r2SCAN run on Al3Nb (#139), Cl at an interstitial site, most favorable position, Cl surrounded by 5 Al and 1 Nb atoms finished: ħω_min of the three Cl normal modes (frozen host) = 31 meV, ħω_2 of Cl in the frozen host (ω1 ≤ ω2 ≤ ω3) = 37 meV, highest Cl vibrational frequency ħω in the rigid-lattice approximation = 46 meV
r2SCAN run on Ni3Si (Pm-3m), interstitial Cl, another low site, Cl next to 6 Ni and 2 Si, host Ni displaced off the lattice sites, 1.24 Å from the nearest ideal Ni site finished: ħω_min of the three Cl normal modes (frozen host) = 20 meV, ħω_2 of Cl in the frozen host (ω1 ≤ ω2 ≤ ω3) = 29 meV, highest Cl vibrational frequency ħω in the rigid-lattice approximation = 59 meV
r2SCAN run on B2Ta (#191), Cl at a vacancy trap on the Ta sublattice, Cl coordinated by 10 B and 2 Ta (remark: the real crystal is probably full of vacancies, unlike this ideal one) finished: ħω_min of the three Cl normal modes (frozen host) = 30 meV, ħω_2 of Cl in the frozen host (ω1 ≤ ω2 ≤ ω3) = 34 meV, highest Cl vibrational frequency ħω in the rigid-lattice approximation = 41 meV